When an O atom (bonded to 1 In, 1 Ga and 1 Zn; 3.79 Å from the defect) at an O vacancy holding one H (charge +1; as H on metal; the missing O was bonded to 1 In, 1 Ga and 1 Zn; nearest metals Zn at 1.9 Å, In at 2.1 Å, Ga at 2.7 Å, Zn at 3.4 Å and Zn at 3.4 Å) in low-density a-InGaZnO₄ model with ρ = 5.53 g·cm⁻³ is calculated with HSE06 on r2SCAN geometries (remark: such values missed their lab check; a learned potential made the glass; includes a lasting rearrangement of the glass; the sign means little, as η is near 1), the ¹⁷O NMR quadrupolar coupling parameter C_Q is -4.64 MHz.

When oxygen vacancy near the a-La₂O₃/a-SiO₂ interface (1.8 Å into the amorphous La2O3 from interface 1, total charge +1, reaction: H in the O vacancy → the vacancy + H on a nearby anion) is calculated with r2SCAN (remark: one path at one site in one model; a lower spin state wasn't relaxed; not checked against measurements), the activation barrier in the forward direction is 2.47 eV, the reverse reaction barrier is 0.30 eV and the reaction energy, ΔE is 2.17 eV.

We ran r2SCAN on InP (indium monophosphide) (space group F4̄3m) (constant hydrostatic P = 8 GPa, tension ∥ [111], other σ_ij relaxed, σ and ε referenced to the state under P alone) and found that its d(In–P) of the most stretched bond at tensile strain ε = 0% is 2.478 Å, its d(In–P) of the most stretched bond at tensile strain ε = 1% is 2.485 Å, its d(In–P) of the most stretched bond at tensile strain ε = 2.5% is 2.497 Å, its d(In–P) of the most stretched bond at tensile strain ε = 5% is 2.521 Å, its d(In–P) of the most stretched bond at tensile strain ε = 7.5% is 2.550 Å and its d(In–P) of the most stretched bond at tensile strain ε = 10% is 2.585 Å.

We ran r2SCAN on P at the symmetric (101̄1)[12̄10] tilt GB in Ru (hcp) (areal solute density 1.52 atoms/nm²) (remark: this method missed its lab check) and found that its minimum segregation energy over all sites, relative to the most stable bulk Ru site (negative if bound) is -1.13 eV.

When the reaction 3 RhCp(CO)2(g) + 2 Si2H6(g) → Rh3Si4(s) + 3 CpH(g) + 6 CO(g) + 9/2 H2(g) is calculated with ωB97M(2) with measured sublimation enthalpies and rev-vdW-DF2's formation energy of the solid (remark: the same calculation in ωB97M-V missed its lab check), the reaction enthalpy ΔH at T = 298 K is -2.94 eV.

When the second transition state in the aqueous cleavage of the Si-N bond of Si(NHSiH3)F2-NHSiH3 (a cluster model of silicon nitride) by acid hydrolysis with H3O⁺ (3 further explicit waters, etchant at 1 mol/L, associative path; at this point: H transfer) is calculated with B3LYP-D4/C-PCM, the Si-N bond distance (bond to the leaving group) is 1.868 Å and the abs(ν_imag) is 480 cm⁻¹.

We ran HSE06 ΔSCF on r2SCAN+rVV10 geometries on an O atom (bonded to C, and to Hf of the surface) of intact adsorbed butanal on hydroxylated (1̄11) surface of monoclinic HfO₂ with 2.3 terminal and 2.3 bridging OH groups per nm² (at a coverage of 0.76/nm²) (remark: its lab check passed, but had no case like this; a bond of the surface opens) and found that its binding energy E_b of the oxygen 1s level with respect to the vacuum level of the surface without adsorbates (calibrated to one measured line) is 535.60 eV and its XPS chemical shift of O 1s from the substrate component is 0.41 eV.

We ran r2SCAN+rVV10 on the reaction Mo(CO)6 → Mo(CO)5* + CO* at a full inhibitor layer of 2,2,6,6-tetramethyl-3,5-heptanedione (enol) (bound by Hthd → C11H19O2* + ½ H2; 1.3 per nm²) on clean (110) surface of molybdenum (supercell area of 1.54 nm²) (remark: not checked against measurements) and found that its reaction energy to the adsorbed products, relative to the separated reactants is -4.76 eV.

When N2 adsorbed on fluorinated β-Ga2O3(010), with 2.9 terminal F and 8.7 bridging F per nm² (coverage 0.73 per nm², intact) is calculated with rev-vdW-DF2//r2SCAN+rVV10 (remark: not checked against measurements; the surface is metastable, as it has a lower form), the E_ads (negative for stable adsorption) is -0.30 eV.

We ran DD-PBE0 on HSE06 geometries on Sc on Si's site in α-quartz SiO2 (space group P3221) (charge 0, spin 1/2, about C1 symmetry, nucleus: O with 1 Si at 1.67 Å and 1 Sc at 2.11 Å, with the most spin) (remark: HSE06, which gave the structure, may spread the hole too far) and found that its ¹⁷O isotropic hyperfine coupling constant is -56.3 MHz, its oxygen-17 anisotropic hyperfine constant b, defined by A∥ = a + 2b is -134 MHz, its C_Q(¹⁷O) is -15.4 MHz and its N↑ − N↓ in the atom's Voronoi cell is 0.909 electrons.

We ran r2SCAN+rVV10 on an isolated slab with 3 metal-atom layers built from bulk P21/c Hf₀.₅Zr₀.₅O₂ in the (001) orientation (Hf and Zr ordered on alternating planes, unpassivated) (remark: not checked against measurements; it may have no barrier to the lower form; only metastable) and found that its layer-resolved ECoN, cation layer 1 from the higher-E_vac surface is 4.9, its layer-resolved ECoN, cation layer 2 from the higher-E_vac surface is 6.3 and its layer-resolved ECoN, cation layer 3 from the higher-E_vac surface is 5.0.

When the gas-phase dissociative ionization e⁻ + WF5(NEtMe) → WF5⁺ + NEtMe + 2 e⁻ is calculated with PBE0-D3(BJ)//ωB97X-D3(BJ) (remark: not checked against measurements), the thermodynamic threshold energy at 0 K is 12.04 eV.

We ran PW6B95-D3(BJ)//ωB97X-D3(BJ) on the abstraction reaction PtCl₂(CO)₂ + SiH₃ → PtCl(CO)₂ + SiH₃Cl in the gas phase (remark: the same calculation in ωB97M-V missed its lab check on activation energies; strong spin-orbit coupling is left out) and found that its enthalpic barrier at 298 K from infinitely separated reactants along the doublet reaction path is -62.3 kJ mol⁻¹.

When Al(N(CH₃)₂)Br/Al₃Sc(111) (Al/Sc termination) is calculated with rev-vdW-DF2, the minimum Al(ads)-Al(surf) bond distance is 2.66 Å, the minimum adsorbate–surface Al–Sc distance is 2.85 Å, the minimum adsorbate–surface N–Sc distance is 2.35 Å, the Al–Br bond length in the adsorbate is 2.29 Å, the Al–N bond length in the adsorbate is 1.90 Å and the C–N bond length in the adsorbate is 1.48 Å.

When substitutional P on the Ni site at the Σ5(310)[001] symmetric tilt grain boundary of CsCl-type NiAl (areal solute density 1.29 atoms/nm²) is calculated with LAK + Landauer transport (remark: the same calculation in r2SCAN missed its lab check on pure metals' clean boundaries; may not be converged), the ΔRA relative to the clean boundary is 0.182 fΩ m², the resistance–area product (RA) is 0.777 fΩ m², the 1 − T̄ (T̄ = mean electron transmission probability) is 43.7 % and the area-normalized Landauer conductance is 0.5618 ×10¹⁵ S/m².

When an antiparallel bilayer of SnS2 in AbC AcB stacking (at -4% biaxial strain, sites lettered from the bottom, anions in capitals) is calculated with rev-vdW-DF2 with spin-orbit coupling (remark: not checked against measurements), the site-averaged interlayer electrostatic potential difference φ_upper − φ_lower is 7.0 mV.

We ran r2SCAN+rVV10 on wurtzite GaN with Ca on 12.5% of the cation sites and compensating vacancies on 4.17% of the N sites (stress-free, one quasi-random Ga42Ca6N46 cell) (remark: this method missed its lab check; the gap is narrow, which makes responses unsure) and found that its optical dielectric constant normal to the c-axis is 6.13 and its ε∞ (E ∥ c) is 6.32.

When the recoil ejection of SiCl from the surface of Si(111) with an on-top H monolayer (one per top Si) in which Cl replaces H at an areal density of 0.9 nm⁻² (single trajectory, recoil energy 9.622 eV, whole SiCl group kicked along the outward surface normal, 3 Si–Si bonds to the surface, group's Si atom 2.09 Å below the topmost atom, 1.15 nm² cell, 0 K) is calculated with r2SCAN molecular dynamics, the strongest force attracting the SiCl species back towards the surface is 4.88 eV/Å, the vertical displacement of SiCl at maximum force is 1.18 Å, the SiCl desorption angle, measured from the normal as it comes clear is 1 degrees, the lateral kinetic energy of SiCl as it clears the surface is 0.00 eV, the internal kinetic energy E_kin,int of SiCl on clearing the surface is 0.36 eV and the slab KE as the SiCl fragment clears the surface is 1.40 eV.

We ran ωB97M-V/C-PCM//B3LYP-D4 on the wet chemical oxidation of the Si-Si bond of SiH₂(SiH₃)-SiH₃ (Si cluster model) with aqueous H₂O₂ (3 additional explicit water molecules, 1 M etchant, stepwise oxidation) (remark: this method missed its lab check; the change with temperature is unreliable) and found that its log₁₀(k_TST/s⁻¹) per bond (80 °C, [etchant] = 1 M) is -10.1.

We ran r2SCAN on a regular Al-O bond near the interface of amorphous Al2O3 on bixbyite In2O3(001) (2.8 Å into the amorphous Al2O3 from interface 1, total charge 0, reaction: Al-O + H2 → Al-H + H-O) (remark: one path at one site in one model; the bonds that change differ from those named; not checked against measurements) and found that its E_IS relative to neutral site + H₂(g) is 1.04 eV, its transition-state energy relative to the isolated neutral site and gas-phase H₂ is 1.88 eV and its E_FS relative to neutral site + H₂(g) is 1.26 eV.

When gaseous CoOI2⁺ (quintet, rearranged, cation of: diiodooxocobalt) is calculated with ωB97X-D3(BJ), the Co partial atomic charge (Hirshfeld) is 0.65 e, the O partial atomic charge (Hirshfeld) is -0.29 e, the minimum Hirshfeld charge on a single I atom is 0.14 e, the most positive I net atomic charge by Hirshfeld partitioning is 0.50 e, the Hirshfeld ρ_s(Co) is 2.65 and the Hirshfeld ρ_s(O) is 0.25.

We ran PBE0-D3(BJ)//ωB97X-D3(BJ) on dissociative electron ionisation of an isolated Cr(CO)₄ molecule into Cr(CO)₃⁺, neutral CO and 2 outgoing electrons and found that its thermodynamic threshold energy at 0 K is 7.68 eV.

We ran scalar-relativistic PBE0 on an isolated pair of neutral Re and Pb atoms (lowest electronic state found, head-on collision, by centre-of-mass energy) (remark: not checked against measurements) and found that its r_min(E = 300 eV) is 1.038 Å, its r_min(E = 1000 eV) is 0.789 Å and its r_min(E = 3000 eV) is 0.594 Å.

When the second transition state in the aqueous cleavage of the Si-Br bond of Si(SiH3)3-Br (a cluster model of silicon after a halogen's etch) by water (helped by F⁻) (3 further explicit waters, etchant at 1 mol/L, associative path; at this point: Si-Br breaks and 2 H transfers) is calculated with B3LYP-D4/C-PCM, the Si-Br bond distance (bond to the leaving group) is 3.007 Å and the abs(ν_imag) is 399 cm⁻¹.